orthorhombic Ga4PAsSb2 [No. 25] by r²SCAN+D3(BJ) -> formation energy -0.30 eV per atom